Relaxed structures from a DFT study of interstitial O at the C core of the basal 30° Shockley partial in SiC (P63mc)

They can include metastable forms and reference structures, such as a clean host or a free molecule. Learned potentials proposed many of the starting structures, and made any amorphous part.

The defect in the dipole's cell (C448OSi448), relaxed in r2SCAN:
897
Lattice="19.1785 -20.1684 -0.681 18.2296 20.1684 0.7312 0 0 12.3107" pbc="T T T"
C 15.334 -0.329 0.035
C 19.045 -2.833 0.147
Si 20.812 -2.2 0.124
C 10.122 -0.53 0.09
C 17.277 -17.957 0.192
Si 20.852 -17.337 0.194
C 20.897 -15.446 0.248
C 20.892 -5.352 0.237
Si 19.099 -4.728 0.222
C 24.43 -2.799 0.179
Si 15.462 -2.218 0.172
Si 26.207 -2.136 0.193
C 15.557 -15.434 0.285
Si 19.121 -14.811 0.259
C 19.145 -12.914 0.29
C 24.503 -12.925 0.313
Si 15.587 -12.288 0.324
Si 20.929 -12.291 0.29
C 15.591 -10.403 0.324
C 20.932 -10.398 0.3
Si 17.367 -9.771 0.3
Si 22.713 -9.762 0.321
C 17.356 -7.877 0.281
C 22.703 -7.86 0.314
Si 15.575 -7.257 0.297
Si 20.915 -7.243 0.28
C 15.549 -5.37 0.266
Si 13.764 -4.748 0.307
Si 24.47 -4.695 0.274
C 13.707 -2.849 0.254
C 13.808 -12.904 0.365
C 10.257 -10.396 0.433
C 26.288 -10.4 0.382
Si 12.037 -9.777 0.378
Si 28.07 -9.762 0.449
C 12.032 -7.896 0.36
Si 10.252 -7.295 0.427
Si 26.283 -7.208 0.39
C 10.247 -5.425 0.444
C 26.278 -5.297 0.356
C 28.065 -7.85 0.475
Si 8.471 -4.826 0.534
Si 29.895 -4.695 0.543
Si 10.221 -2.35 0.473
C 31.673 -5.346 0.597
C 8.475 -2.967 0.609
C 29.941 -2.799 0.603
C 3.219 -2.848 0.682
Si 5.001 -2.234 0.669
Si 31.755 -2.189 0.69
C 5.136 -0.334 0.733
C 31.883 -0.295 0.837
Si 8.614 0.245 0.838
Si 3.365 0.306 0.77
Si 35.429 0.322 0.84
Si 30.145 0.345 0.91
C 3.448 2.197 0.872
Si 7.051 2.795 0.946
C 8.835 2.122 1.01
C 30.206 2.242 1.025
Si 33.746 2.845 0.962
C 7.092 4.691 0.997
Si 5.307 5.34 0.965
Si 7.112 7.864 1.039
Si 28.482 2.97 1.141
Si 10.698 5.302 1.119
Si 32.021 5.374 1.07
C 10.691 7.218 1.121
C 12.496 4.688 1.247
C 28.493 4.825 1.163
Si 26.712 5.416 1.24
C 26.71 7.292 1.234
Si 12.473 7.862 1.202
Si 28.489 7.9 1.175
C 12.464 9.761 1.213
Si 24.924 10.387 1.236
C 24.923 12.264 1.238
Si 12.472 12.928 1.247
C 24.999 2.25 1.312
Si 12.516 2.787 1.336
C 17.866 4.726 1.348
C 23.183 4.749 1.319
Si 16.079 5.352 1.316
Si 21.405 5.37 1.337
C 16.053 7.249 1.277
C 21.384 7.261 1.307
Si 17.829 7.877 1.3
Si 23.154 7.89 1.285
C 17.818 9.766 1.292
C 23.147 9.768 1.271
Si 14.249 10.395 1.26
Si 19.596 10.397 1.295
C 14.253 12.295 1.282
C 19.602 12.29 1.306
Si 17.828 12.916 1.312
Si 23.154 12.893 1.284
C 17.853 14.805 1.345
C 23.166 14.772 1.322
Si 16.082 15.441 1.342
Si 21.408 15.425 1.35
Si 25.072 0.351 1.432
C 14.332 2.191 1.405
C 19.702 2.214 1.417
Si 17.915 2.836 1.412
Si 23.224 2.862 1.366
C 16.135 17.336 1.403
Si 17.926 17.964 1.423
C 18.038 -0.322 1.545
C 23.34 -0.298 1.518
Si 19.794 0.319 1.516
C 18.012 19.859 1.499
C 12.641 -0.355 1.648
Si 14.426 0.297 1.57
C 19.943 -17.96 1.72
Si 18.176 -17.329 1.739
C 16.377 -2.843 1.713
C 21.726 -2.823 1.686
Si 18.136 -2.21 1.669
Si 23.498 -2.182 1.682
C 18.222 -15.439 1.793
Si 16.452 -14.805 1.824
Si 21.797 -14.814 1.798
C 21.821 -12.915 1.828
Si 18.254 -12.29 1.833
Si 23.608 -12.292 1.849
C 18.259 -10.401 1.838
Si 20.038 -9.767 1.836
C 14.694 -7.883 1.846
C 20.027 -7.871 1.821
Si 18.243 -7.252 1.813
C 18.217 -5.363 1.773
C 23.578 -5.333 1.815
Si 16.431 -4.737 1.785
Si 21.778 -4.717 1.769
C 27.206 -2.719 1.813
Si 12.816 -2.238 1.806
C 16.474 -12.912 1.854
Si 12.925 -12.277 1.916
C 12.928 -10.4 1.909
C 23.61 -10.394 1.867
Si 14.702 -9.773 1.867
Si 25.393 -9.756 1.911
C 25.386 -7.845 1.917
Si 12.913 -7.271 1.886
Si 23.595 -7.229 1.858
C 12.895 -5.387 1.87
Si 27.189 -4.651 1.901
Si 9.364 -9.782 1.982
C 9.36 -7.907 1.974
Si 7.582 -7.295 2.04
Si 28.964 -7.218 2.032
C 28.974 -5.313 2.05
Si 11.115 -4.782 1.976
C 11.077 -2.88 2.022
C 7.586 -5.426 2.076
Si 5.83 -4.766 2.125
Si 29.052 -2.157 2.143
Si 32.582 -4.718 2.16
C 5.861 -2.871 2.192
C 32.634 -2.822 2.228
Si 7.643 -2.279 2.172
Si 2.35 -2.211 2.227
Si 34.434 -2.199 2.269
C 7.758 -0.378 2.336
C 2.442 -0.315 2.292
Si 0.683 0.318 2.316
Si 6.002 0.286 2.318
Si 27.635 0.548 2.346
C 34.527 -0.304 2.367
Si 32.767 0.331 2.403
Si 4.348 2.822 2.435
C 29.276 -0.292 2.454
C 6.124 2.178 2.453
C 32.85 2.22 2.496
C 4.398 4.716 2.489
Si 9.78 2.737 2.63
Si 31.097 2.861 2.566
C 9.793 4.653 2.626
C 31.129 4.75 2.615
Si 8.002 5.315 2.56
C 8.009 7.227 2.583
Si 9.794 7.856 2.649
C 27.621 2.367 2.704
Si 29.373 5.416 2.695
C 29.378 7.293 2.706
C 9.787 9.762 2.677
Si 11.569 10.4 2.743
Si 25.853 2.915 2.823
C 25.829 4.787 2.797
Si 13.397 5.335 2.786
Si 24.055 5.392 2.843
C 13.377 7.237 2.753
C 18.721 7.255 2.845
C 24.043 7.276 2.821
Si 15.156 7.871 2.804
Si 20.494 7.881 2.844
Si 25.818 7.896 2.78
C 15.144 9.763 2.804
C 20.484 9.766 2.832
C 25.815 9.768 2.766
Si 16.926 10.396 2.828
Si 22.26 10.394 2.815
C 11.568 12.307 2.771
C 16.931 12.293 2.845
C 22.263 12.28 2.823
Si 15.153 12.919 2.831
Si 20.493 12.911 2.847
C 11.604 2.138 2.881
C 22.356 2.228 2.923
Si 15.239 2.827 2.929
Si 20.577 2.846 2.942
C 15.193 4.718 2.853
C 20.528 4.734 2.886
Si 18.748 5.361 2.88
C 15.178 14.811 2.864
C 20.513 14.797 2.881
Si 18.748 15.436 2.894
C 26.052 -0.248 2.986
Si 22.442 0.334 3.035
C 17.037 2.208 2.96
C 18.796 17.33 2.953
C 15.399 -0.333 3.095
C 20.694 -0.312 3.075
Si 17.144 0.312 3.064
C 19.042 -2.833 3.224
Si 15.486 -2.221 3.244
Si 20.808 -2.199 3.201
C 17.277 -17.956 3.269
Si 20.841 -17.332 3.274
C 20.892 -15.441 3.327
Si 19.118 -14.808 3.337
C 15.56 -5.376 3.343
C 20.891 -5.353 3.315
Si 19.098 -4.728 3.3
C 13.742 -2.868 3.328
C 24.445 -2.786 3.255
Si 26.234 -2.117 3.276
Si 11.78 0.25 3.26
C 15.558 -15.434 3.363
C 13.809 -12.904 3.443
C 19.143 -12.912 3.368
C 24.502 -12.92 3.391
Si 15.587 -12.288 3.402
Si 20.927 -12.289 3.368
C 15.593 -10.404 3.4
C 20.932 -10.397 3.378
Si 17.369 -9.772 3.378
Si 22.713 -9.762 3.399
C 12.032 -7.896 3.438
C 17.36 -7.879 3.358
C 22.703 -7.861 3.392
Si 15.58 -7.261 3.375
Si 20.915 -7.243 3.358
C 26.28 -5.296 3.432
Si 13.78 -4.759 3.385
Si 24.476 -4.688 3.351
C 10.256 -10.394 3.512
C 26.288 -10.398 3.459
Si 12.036 -9.777 3.455
Si 28.07 -9.761 3.525
Si 10.249 -7.297 3.501
Si 26.283 -7.207 3.466
C 10.242 -5.43 3.518
C 28.065 -7.849 3.552
Si 8.47 -4.806 3.61
Si 29.893 -4.696 3.625
Si 10.224 -2.333 3.64
C 31.672 -5.346 3.675
C 8.469 -2.933 3.688
C 29.937 -2.8 3.693
Si 4.99 -2.226 3.743
C 3.214 -2.849 3.752
Si 31.75 -2.185 3.775
C 5.066 -0.329 3.822
C 31.864 -0.291 3.934
Si 3.324 0.312 3.85
Si 8.583 0.259 3.908
Si 35.431 0.322 3.916
Si 30.105 0.353 4.005
C 3.43 2.204 3.953
Si 7.037 2.806 4.029
Si 33.746 2.846 4.039
Si 5.303 5.346 4.044
C 8.815 2.141 4.098
C 30.208 2.24 4.109
C 7.086 4.699 4.077
Si 32.022 5.374 4.147
Si 7.112 7.866 4.116
C 10.215 -0.514 4.164
Si 28.477 2.926 4.228
C 28.489 4.8 4.245
Si 10.705 5.308 4.191
C 10.694 7.221 4.196
C 12.508 4.698 4.316
Si 26.714 5.41 4.319
C 26.711 7.289 4.312
Si 12.476 7.863 4.275
Si 28.488 7.903 4.254
C 12.465 9.762 4.289
C 23.148 9.768 4.348
Si 14.25 10.396 4.337
Si 24.924 10.389 4.313
C 24.924 12.268 4.315
Si 12.472 12.929 4.325
C 24.998 2.26 4.387
Si 12.544 2.805 4.403
Si 23.224 2.863 4.442
C 17.868 4.727 4.424
C 23.182 4.75 4.396
Si 16.082 5.355 4.39
Si 21.405 5.37 4.414
C 16.054 7.25 4.353
C 21.383 7.261 4.385
Si 17.829 7.877 4.377
Si 23.154 7.89 4.362
C 17.818 9.766 4.369
Si 19.596 10.397 4.372
C 14.253 12.296 4.36
C 19.601 12.29 4.383
Si 17.827 12.916 4.39
Si 23.154 12.899 4.358
C 17.851 14.805 4.422
C 23.167 14.782 4.391
Si 16.081 15.441 4.419
Si 21.405 15.427 4.424
Si 25.11 0.368 4.493
C 14.364 2.197 4.474
C 19.707 2.215 4.495
Si 17.921 2.838 4.488
C 16.134 17.336 4.48
Si 17.924 17.965 4.5
C 18.05 -0.32 4.627
C 23.358 -0.289 4.579
Si 14.543 0.301 4.625
Si 19.8 0.32 4.597
C 18.013 19.86 4.576
C 12.852 -0.364 4.698
C 19.938 -17.959 4.801
Si 18.173 -17.329 4.819
Si 21.779 -4.715 4.846
C 16.381 -2.843 4.797
C 21.728 -2.819 4.761
Si 18.14 -2.208 4.75
Si 23.501 -2.174 4.754
C 18.22 -15.439 4.872
Si 16.45 -14.805 4.903
Si 21.793 -14.81 4.876
C 16.473 -12.911 4.933
C 21.82 -12.912 4.906
Si 18.253 -12.289 4.912
Si 23.608 -12.291 4.928
C 18.259 -10.401 4.917
C 23.61 -10.394 4.945
Si 14.707 -9.777 4.945
Si 20.038 -9.767 4.915
C 14.703 -7.893 4.924
C 20.027 -7.871 4.899
Si 18.243 -7.252 4.891
Si 23.595 -7.228 4.934
C 12.923 -5.418 4.948
C 18.218 -5.363 4.853
C 23.579 -5.333 4.889
Si 16.432 -4.737 4.865
C 27.197 -2.729 4.894
Si 12.869 -2.26 4.876
Si 12.926 -12.275 4.993
C 12.928 -10.397 4.988
Si 25.393 -9.755 4.989
C 25.386 -7.843 4.995
Si 12.927 -7.286 4.964
Si 11.149 -4.838 5.042
Si 27.187 -4.655 4.979
Si 9.364 -9.776 5.061
C 9.361 -7.896 5.055
Si 7.583 -7.288 5.115
Si 28.964 -7.22 5.11
C 7.583 -5.416 5.147
C 28.972 -5.317 5.128
C 11.164 -3.008 5.065
Si 5.823 -4.763 5.199
Si 32.584 -4.72 5.237
Si 7.598 -2.256 5.235
Si 29.023 -2.146 5.222
C 5.838 -2.874 5.263
C 32.639 -2.825 5.304
Si 2.349 -2.21 5.305
Si 34.437 -2.199 5.346
C 7.614 -0.361 5.348
C 2.435 -0.314 5.384
C 34.535 -0.304 5.443
Si 0.677 0.318 5.401
Si 5.93 0.301 5.393
C 29.164 -0.261 5.515
Si 32.78 0.332 5.472
C 6.105 2.19 5.531
Si 4.338 2.833 5.514
C 32.854 2.222 5.574
Si 31.101 2.863 5.64
C 4.393 4.723 5.567
Si 8.008 5.318 5.635
Si 9.81 2.75 5.684
C 9.805 4.665 5.699
C 31.131 4.751 5.692
C 8.011 7.229 5.66
Si 9.795 7.862 5.724
C 27.592 2.371 5.778
Si 29.375 5.418 5.764
C 13.379 7.246 5.828
C 29.379 7.294 5.78
C 9.787 9.765 5.753
C 25.816 9.77 5.842
Si 11.57 10.401 5.82
C 11.569 12.307 5.849
C 10.259 -0.504 5.89
C 11.655 2.171 5.936
Si 25.838 2.926 5.898
C 15.198 4.724 5.93
C 25.823 4.794 5.877
Si 13.406 5.348 5.859
Si 24.052 5.396 5.92
C 18.721 7.255 5.923
C 24.042 7.278 5.899
Si 15.158 7.874 5.881
Si 20.494 7.881 5.922
Si 25.819 7.897 5.856
C 15.145 9.766 5.881
C 20.484 9.767 5.909
Si 16.927 10.397 5.906
Si 22.26 10.396 5.892
C 16.931 12.293 5.923
C 22.263 12.284 5.898
Si 15.153 12.919 5.909
Si 20.493 12.912 5.924
C 15.179 14.81 5.942
C 25.946 -0.285 6.042
C 17.049 2.21 6.037
C 22.36 2.228 6.002
Si 15.255 2.835 6.002
Si 20.579 2.846 6.021
C 20.528 4.734 5.965
Si 18.747 5.361 5.959
C 20.513 14.798 5.957
Si 18.748 15.436 5.972
C 18.795 17.331 6.03
Si 11.895 0.279 6.147
Si 22.454 0.334 6.107
Si 27.59 0.552 6.139
C 15.433 -0.328 6.188
C 20.703 -0.311 6.155
Si 17.167 0.315 6.154
C 17.276 -17.956 6.35
C 19.046 -2.831 6.304
C 24.428 -2.799 6.334
Si 15.491 -2.217 6.334
Si 20.813 -2.198 6.28
Si 26.206 -2.136 6.348
Si 20.842 -17.332 6.354
C 15.557 -15.434 6.442
C 20.893 -15.441 6.405
Si 19.118 -14.808 6.416
C 19.144 -12.913 6.446
Si 20.928 -12.289 6.447
C 17.359 -7.877 6.438
Si 20.915 -7.243 6.436
C 15.557 -5.372 6.424
C 20.892 -5.352 6.393
Si 19.1 -4.727 6.379
Si 24.47 -4.694 6.429
C 13.736 -2.857 6.429
C 13.808 -12.904 6.522
C 24.505 -12.924 6.468
Si 15.586 -12.287 6.481
C 15.592 -10.402 6.482
C 20.932 -10.397 6.457
C 26.288 -10.397 6.537
Si 12.035 -9.774 6.535
Si 17.368 -9.771 6.457
Si 22.714 -9.761 6.477
C 12.029 -7.891 6.516
C 22.704 -7.859 6.47
Si 15.578 -7.258 6.453
Si 26.283 -7.207 6.545
C 26.278 -5.296 6.511
Si 13.775 -4.75 6.468
Si 10.246 -2.301 6.539
C 10.257 -10.395 6.589
Si 28.071 -9.761 6.603
C 28.065 -7.85 6.63
Si 10.25 -7.283 6.587
C 10.245 -5.408 6.602
Si 8.473 -4.791 6.671
Si 29.895 -4.695 6.698
C 8.482 -2.911 6.724
C 31.673 -5.346 6.752
C 3.213 -2.848 6.83
C 29.941 -2.799 6.758
Si 4.989 -2.225 6.821
Si 31.755 -2.189 6.846
Si 8.696 0.242 6.768
C 5.074 -0.33 6.924
Si 3.33 0.311 6.945
C 31.884 -0.295 6.993
Si 35.427 0.322 6.998
C 3.432 2.203 7.034
Si 30.145 0.345 7.065
C 8.862 2.13 7.146
Si 7.062 2.791 7.093
Si 33.745 2.846 7.118
Si 5.309 5.341 7.119
C 30.206 2.242 7.18
C 7.098 4.691 7.15
Si 32.021 5.374 7.226
Si 7.113 7.867 7.193
Si 28.482 2.97 7.297
C 28.493 4.825 7.319
Si 10.713 5.327 7.261
C 10.696 7.233 7.271
Si 28.489 7.901 7.331
C 12.516 4.722 7.389
Si 26.712 5.416 7.396
C 16.053 7.252 7.433
C 26.71 7.292 7.389
Si 12.478 7.868 7.353
Si 23.153 7.89 7.44
C 12.467 9.765 7.367
C 17.818 9.766 7.447
C 23.147 9.768 7.425
Si 14.251 10.397 7.415
Si 19.596 10.397 7.45
Si 24.923 10.388 7.388
C 14.254 12.297 7.438
C 24.921 12.265 7.386
Si 12.472 12.929 7.403
Si 23.154 12.899 7.434
C 14.374 2.208 7.543
C 24.998 2.25 7.468
Si 12.569 2.839 7.462
Si 23.223 2.862 7.523
C 17.866 4.728 7.505
C 23.182 4.749 7.475
Si 16.08 5.356 7.472
Si 21.404 5.369 7.493
C 21.383 7.26 7.463
Si 17.829 7.878 7.455
C 19.601 12.29 7.461
Si 17.827 12.916 7.467
C 17.852 14.806 7.501
C 23.166 14.782 7.467
Si 16.081 15.441 7.497
Si 21.405 15.427 7.501
Si 25.071 0.351 7.588
C 19.707 2.216 7.575
Si 17.92 2.839 7.57
C 16.134 17.336 7.559
Si 17.924 17.964 7.58
C 12.795 -0.326 7.722
C 18.053 -0.318 7.717
C 23.339 -0.298 7.675
Si 14.525 0.313 7.683
Si 19.803 0.321 7.681
C 18.009 19.86 7.66
C 21.725 -2.821 7.843
Si 18.144 -2.207 7.832
Si 23.497 -2.181 7.838
C 19.941 -17.96 7.88
Si 18.175 -17.329 7.897
C 18.222 -15.44 7.95
C 18.219 -5.362 7.931
Si 16.434 -4.735 7.944
Si 21.778 -4.717 7.925
C 16.385 -2.841 7.88
Si 16.451 -14.805 7.98
Si 21.8 -14.816 7.953
C 16.474 -12.912 8.011
C 21.823 -12.917 7.983
Si 18.254 -12.289 7.99
Si 23.61 -12.294 8.005
C 18.26 -10.401 7.995
C 23.611 -10.395 8.023
Si 14.7 -9.768 8.023
Si 20.038 -9.767 7.992
C 14.688 -7.876 8.002
C 20.027 -7.871 7.977
Si 12.906 -7.258 8.042
Si 18.243 -7.251 7.969
Si 23.595 -7.228 8.013
C 12.882 -5.367 8.027
C 23.578 -5.333 7.971
C 27.206 -2.719 7.968
Si 12.819 -2.212 7.962
Si 12.925 -12.275 8.071
C 12.927 -10.397 8.065
Si 9.364 -9.779 8.136
Si 25.393 -9.756 8.067
C 9.358 -7.903 8.128
C 25.386 -7.845 8.073
Si 11.1 -4.729 8.129
Si 27.189 -4.651 8.056
Si 7.581 -7.295 8.183
Si 28.965 -7.218 8.188
C 7.582 -5.429 8.205
C 28.974 -5.314 8.205
C 11.036 -2.784 8.182
Si 5.83 -4.763 8.271
Si 32.582 -4.718 8.316
C 5.86 -2.868 8.328
Si 7.642 -2.271 8.296
Si 29.052 -2.157 8.298
C 32.634 -2.822 8.384
Si 2.352 -2.211 8.383
Si 34.434 -2.199 8.425
C 7.815 -0.375 8.368
C 2.437 -0.316 8.466
C 34.526 -0.304 8.525
Si 0.68 0.318 8.482
Si 6.041 0.279 8.451
Si 27.635 0.548 8.501
C 29.276 -0.292 8.609
Si 32.767 0.331 8.559
C 6.141 2.171 8.599
Si 4.359 2.817 8.587
C 4.404 4.711 8.643
C 32.85 2.22 8.652
Si 9.833 2.801 8.735
Si 31.096 2.861 8.722
Si 8.008 5.323 8.71
C 8.011 7.232 8.737
O 10.351 -0.031 8.796
C 9.81 4.691 8.768
C 31.129 4.75 8.77
Si 9.795 7.861 8.804
C 9.788 9.764 8.832
C 27.621 2.367 8.859
Si 13.4 5.349 8.946
Si 29.373 5.416 8.85
C 13.377 7.247 8.91
C 29.379 7.293 8.861
Si 25.819 7.897 8.934
C 25.815 9.77 8.919
Si 11.57 10.401 8.898
C 11.569 12.307 8.926
C 11.689 2.246 9.006
Si 25.853 2.915 8.978
C 15.192 4.722 9.013
C 20.527 4.734 9.044
C 25.829 4.788 8.953
Si 18.745 5.361 9.038
Si 24.055 5.393 8.998
C 18.72 7.255 9.001
C 24.043 7.277 8.977
Si 15.157 7.874 8.961
Si 20.493 7.881 9
C 15.145 9.766 8.96
C 20.484 9.767 8.987
Si 16.927 10.397 8.984
Si 22.26 10.395 8.969
C 16.932 12.294 9.001
C 22.264 12.282 8.974
Si 15.153 12.92 8.987
Si 20.494 12.911 9.001
C 15.178 14.811 9.02
C 20.514 14.798 9.035
Si 18.749 15.436 9.05
C 26.053 -0.248 9.141
Si 11.905 0.384 9.148
C 17.037 2.21 9.119
C 22.355 2.228 9.081
Si 15.243 2.833 9.087
Si 20.576 2.846 9.101
C 18.797 17.33 9.108
C 20.695 -0.311 9.24
Si 17.14 0.314 9.235
Si 22.443 0.334 9.195
C 15.386 -0.324 9.266
C 17.277 -17.957 9.426
Si 20.852 -17.338 9.429
C 19.044 -2.832 9.386
C 24.446 -2.786 9.411
Si 15.478 -2.215 9.404
Si 20.809 -2.198 9.361
Si 26.234 -2.117 9.432
C 15.558 -15.434 9.518
C 20.898 -15.446 9.482
Si 19.122 -14.811 9.493
C 19.145 -12.915 9.523
C 24.505 -12.926 9.546
Si 20.93 -12.291 9.524
C 20.933 -10.399 9.534
Si 17.367 -9.77 9.533
C 17.356 -7.876 9.513
C 22.703 -7.861 9.548
Si 15.576 -7.256 9.53
Si 20.915 -7.243 9.514
C 15.552 -5.37 9.499
C 20.891 -5.352 9.472
Si 13.771 -4.747 9.54
Si 19.099 -4.727 9.458
Si 24.476 -4.688 9.506
C 13.725 -2.853 9.488
C 13.809 -12.904 9.598
Si 15.587 -12.287 9.557
C 15.591 -10.401 9.556
C 26.288 -10.399 9.615
Si 12.035 -9.774 9.61
Si 22.714 -9.762 9.555
C 12.028 -7.89 9.592
Si 26.283 -7.208 9.622
C 26.28 -5.297 9.587
C 10.256 -10.393 9.666
Si 28.071 -9.762 9.681
C 28.066 -7.85 9.708
Si 10.248 -7.287 9.652
C 10.232 -5.413 9.666
Si 8.445 -4.835 9.749
Si 8.966 0.36 9.686
C 31.672 -5.346 9.831
Si 29.893 -4.696 9.781
C 8.376 -2.991 9.825
C 29.937 -2.8 9.848
C 3.223 -2.848 9.904
Si 10.062 -2.299 9.887
Si 5.009 -2.239 9.896
Si 31.75 -2.185 9.931
C 5.128 -0.342 9.973
Si 3.362 0.303 10.008
C 31.863 -0.292 10.089
Si 35.43 0.322 10.075
C 3.449 2.194 10.107
Si 30.105 0.353 10.16
C 8.88 2.165 10.196
Si 7.075 2.788 10.16
Si 33.746 2.846 10.195
C 7.1 4.689 10.225
Si 5.313 5.337 10.196
C 30.208 2.24 10.264
Si 32.022 5.374 10.303
Si 7.113 7.865 10.272
Si 28.477 2.926 10.383
C 28.489 4.8 10.4
Si 10.704 5.317 10.355
C 10.692 7.226 10.355
Si 12.475 7.864 10.436
Si 28.488 7.903 10.408
C 12.465 9.763 10.447
C 24.998 2.26 10.542
C 12.508 4.72 10.485
Si 26.714 5.411 10.474
C 16.052 7.25 10.512
C 21.383 7.261 10.54
C 26.711 7.29 10.467
Si 17.828 7.877 10.534
Si 23.154 7.891 10.517
C 17.818 9.766 10.525
C 23.148 9.769 10.502
Si 14.25 10.396 10.493
Si 19.596 10.397 10.528
Si 24.925 10.389 10.466
C 14.253 12.296 10.516
C 19.602 12.29 10.539
C 24.925 12.268 10.465
Si 12.472 12.928 10.481
Si 17.828 12.916 10.545
Si 23.155 12.896 10.509
C 23.169 14.777 10.54
Si 25.111 0.369 10.649
C 14.345 2.198 10.631
Si 12.548 2.837 10.568
Si 17.913 2.837 10.65
Si 23.224 2.863 10.598
C 17.863 4.726 10.584
C 23.182 4.751 10.552
Si 16.076 5.353 10.553
Si 21.405 5.37 10.57
C 17.853 14.805 10.578
Si 16.082 15.44 10.575
Si 21.409 15.426 10.578
C 16.136 17.335 10.636
C 23.36 -0.289 10.736
C 19.7 2.215 10.654
Si 17.927 17.964 10.657
C 18.012 19.859 10.737
C 12.661 -0.347 10.782
C 18.031 -0.319 10.795
Si 14.445 0.299 10.768
Si 19.789 0.32 10.76
C 21.73 -2.82 10.917
Si 18.134 -2.208 10.909
Si 23.503 -2.174 10.911
C 19.946 -17.963 10.955
Si 18.177 -17.331 10.973
C 18.223 -15.441 11.027
Si 21.802 -14.819 11.03
Si 18.241 -7.251 11.046
C 18.215 -5.362 11.008
C 23.579 -5.333 11.045
Si 16.427 -4.734 11.021
Si 21.78 -4.716 11.002
C 16.371 -2.838 10.955
C 27.197 -2.729 11.049
Si 12.809 -2.246 11.009
Si 16.452 -14.806 11.057
C 16.474 -12.912 11.088
C 21.824 -12.918 11.061
Si 12.926 -12.275 11.147
Si 18.255 -12.29 11.067
Si 23.61 -12.294 11.082
C 12.928 -10.397 11.141
C 18.259 -10.401 11.071
C 23.611 -10.396 11.1
Si 14.704 -9.773 11.1
Si 20.037 -9.767 11.069
Si 25.393 -9.756 11.144
C 14.696 -7.887 11.079
C 20.025 -7.871 11.054
Si 12.919 -7.277 11.118
Si 23.595 -7.229 11.089
C 12.903 -5.402 11.099
Si 27.187 -4.655 11.135
C 9.322 -0.667 11.079
Si 9.365 -9.778 11.214
C 9.363 -7.899 11.206
C 25.386 -7.844 11.15
Si 11.124 -4.817 11.192
C 11.106 -2.965 11.237
Si 7.582 -7.299 11.272
Si 28.964 -7.22 11.266
C 7.579 -5.434 11.307
C 28.972 -5.318 11.284
Si 5.813 -4.787 11.359
Si 32.584 -4.72 11.393
C 5.816 -2.914 11.43
Si 7.58 -2.35 11.43
Si 29.023 -2.146 11.377
C 32.639 -2.825 11.46
Si 2.361 -2.213 11.46
Si 34.437 -2.199 11.501
C 2.455 -0.318 11.533
Si 6.066 0.274 11.5
C 7.757 -0.513 11.616
C 34.533 -0.305 11.598
Si 0.689 0.315 11.554
Si 32.779 0.332 11.627
C 29.164 -0.262 11.67
C 6.155 2.169 11.671
C 32.854 2.221 11.729
Si 4.367 2.813 11.662
C 4.406 4.709 11.72
Si 9.799 2.735 11.842
Si 31.101 2.863 11.795
C 31.13 4.751 11.847
Si 8.005 5.313 11.79
C 8.01 7.226 11.816
C 27.593 2.371 11.933
C 9.796 4.654 11.857
Si 29.374 5.419 11.919
C 29.379 7.294 11.935
Si 9.793 7.858 11.885
C 9.787 9.762 11.911
C 25.823 4.794 12.032
Si 13.396 5.343 12.032
C 13.376 7.242 11.992
Si 15.156 7.873 12.04
Si 25.819 7.898 12.011
C 15.144 9.765 12.038
C 25.816 9.771 11.997
Si 11.569 10.4 11.976
Si 22.261 10.395 12.047
C 11.568 12.306 12.004
C 11.622 2.162 12.086
Si 25.838 2.926 12.053
C 15.188 4.716 12.092
C 20.528 4.734 12.12
Si 18.747 5.361 12.114
Si 24.052 5.396 12.075
C 18.721 7.255 12.078
C 24.042 7.279 12.054
Si 20.494 7.882 12.077
C 20.485 9.767 12.065
Si 16.926 10.397 12.062
C 16.932 12.293 12.078
C 22.266 12.283 12.053
Si 15.153 12.919 12.065
Si 20.495 12.912 12.079
C 15.179 14.81 12.098
C 20.518 14.799 12.113
Si 18.751 15.436 12.127
C 25.947 -0.285 12.197
C 17.026 2.206 12.198
C 22.358 2.228 12.157
Si 15.229 2.823 12.17
Si 20.577 2.845 12.177
C 18.802 17.331 12.186
C 20.702 -0.312 12.309
Si 11.772 0.268 12.326
Si 17.11 0.311 12.31
Si 22.453 0.334 12.261
Si 27.59 0.553 12.295
